{"compound": "Ni3CuAl4", "space_group": "P4/mmm, #123", "method": "r²SCAN", "enthalpy of formation [eV/atom]": -0.6}
{"compound": "Zn2HfSiO6", "space_group": "R3, #146", "method": "RS-DDH", "calculated minimum direct energy gap [eV]": 6.031}
{"compound": "TaNbRu4Pt2", "space_group": "I4/mmm, #139", "method": "HISS", "calculated electronic band gap [eV]": 0.0}
{"compound": "ordered Cd0.2Mg0.8O", "space_group": "I-4m2, #119", "method": "HSE", "calculated electronic band gap [eV]": 3.3}
{"compound": "ordered Zr2Sn0.5Ge0.5", "space_group": "Imma, #74", "method": "HSE12s", "DOS near EF (about ±0.4 eV) [states/eV per atom]": 0.646, "energy relative to the composition-weighted average of Zr2Ge and Zr2Sn in their P4/nmm forms [meV atom⁻¹]": 27.49}
{"compound": "ordered Mg0.5Zn0.5Se", "space_group": "P-4m2, #115", "system": "+2.25% biaxial strain in the (001) plane", "method": "r²SCAN", "strain energy Es [meV atom⁻¹]": 4.547, "average in-plane stress (tensile positive) [GPa]": 1.345}
{"compound": "L12 Ag3In", "system": "+1% uniaxial strain along [111]", "method": "HISS", "DOS near EF (about ±0.2 eV) [states/eV per atom]": 0.234, "average Fermi velocity [10⁵ m/s]": 14.87}
{"compound": "IrCo2Al2Ga", "space_group": "I4/mmm, #139", "method": "HSE", "calculated electronic band gap [eV]": 0.0}
{"compound": "CdMg3SeTe3", "space_group": "Amm2, #38", "method": "HSE", "enthalpy of formation [eV/atom]": -1.0}
{"compound": "Ga5Al2P3Sb4", "space_group": "R3m, #160", "system": "at 3 GPa", "method": "PBE0", "calculated minimum direct energy gap [eV]": 0.856}
{"compound": "ordered ScSi0.5Ge0.5", "space_group": "Amm2, #38", "method": "GGA-PBEsol", "K0 [GPa]": 103}
{"compound": "CsKAuP", "space_group": "P2_1/m, #11", "method": "GGA-PBEsol", "Debye temperature ΘD from the average sound velocity [K]": 136.0}
{"compound": "Cd6BeS7", "space_group": "R3m, #160", "method": "AM05", "remark": "doubtful: it includes the strain energy of another functional's geometry", "enthalpy of formation [eV/atom]": -0.6}
{"compound": "Cd2MgTe3", "space_group": "Imm2, #44", "method": "r²SCAN", "crystallographic density Dx [g/cm^3]": 5.033, "average nearest-neighbor distance ⟨dNN⟩ [angstrom]": 2.811, "lattice constant a [angstrom]": 4.622, "cell parameter along the b axis [angstrom]": 13.84, "lattice parameter c [angstrom]": 6.518, "mean Mg-site bond distance (CN = 4) [angstrom]": 2.797}
{"compound": "Cr2Pt3", "space_group": "I4/mmm, #139", "method": "PET-OMat-S (machine-learned potential)", "remark": "without LO-TO splitting", "highest Γ-point phonon frequency [cm⁻¹]": 277}
{"compound": "FrLaO2", "space_group": "P6_3/mmc, #194", "system": "on the lattice of FrYO2", "method": "r2SCAN+D3(BJ)-ATM", "calculated minimum direct energy gap [eV]": 3.265}